At the PBEsol level, SnGeSeTe (R3m) (remark: doubtful: the gap is so narrow that the bands may be inverted) shows a conduction-band effective mass of 0.12 m_0.

According to AM05, rock-salt SrO (Fm-3m) has a conduction-band effective mass of 0.51 m_0. Experiment gives it an electron mass of 0.77 m_e (polaron, Hall mobility).

At the MS-B86bl level, NbCoSi (F$\bar{4}$3m, no. 216) shows a conduction-band effective mass of 0.23 m_0.

At the r2SCAN+D3(BJ) level, HfTiS4 (P-3m1) (3 + 3 superlattice) shows a conduction-band effective mass of 1.05 m_0.

According to HSE06, chalcopyrite MgSiAs2 (I-42d) has a conduction-band effective mass of 0.33 m_0.

According to r²SCAN, Bi$_2$TaVO$_8$ (I$\bar{4}$m2, no. 119) ((1,1) superlattice) (remark: doubtful) has a conduction-band effective mass of 2.24 m_0.

According to r²SCAN, BaSrSn$_2$N$_4$ (I$\bar{4}$, no. 82) ((1,1) superlattice) has a conduction-band effective mass of 0.27 m_0.

According to MGGAC, Si$_2$Ge$_2$N$_4$SO (Cm, no. 8) ((1,1) superlattice) has a conduction-band effective mass of 0.44 m_0.

According to GLLB-SC, SiGeSe$_2$S$_2$ (P1, no. 1) ((1,1) superlattice) has a conduction-band effective mass of 1.27 m_0.

At the PBEsol level, CsRbBr$_2$Cl$_4$ (P$\bar{3}$m1, no. 164) ((3,3) superlattice) shows a conduction-band effective mass of 0.95 m_0.

According to PBEsol, Sr$_2$GaNbO$_6$ (Fm$\bar{3}$m, no. 225) (remark: doubtful) has a conduction-band effective mass of 1.18 m_0.

According to TASK, Mg$_2$SeS (Pmc2$_1$, no. 26) ((1,1) superlattice) has a conduction-band effective mass of 0.30 m_0.

According to r2SCAN+D3(BJ), PNBrCl (Cm) (2 + 2 superlattice) has a conduction-band effective mass of 2.06 m_0.

At the mBJ level, LiNbFeSn (F$\bar{4}$3m, no. 216) shows a conduction-band effective mass of 0.40 m_0.

According to mTASK, GaBiAl$_2$O$_6$ (R3, no. 146) ((1,1) superlattice) has a conduction-band effective mass of 0.59 m_0.

At the PBEsol level, Sc$_2$SeSF$_2$ (P2$_1$/m, no. 11) ((2,2) superlattice) shows a conduction-band effective mass of 0.46 m_0.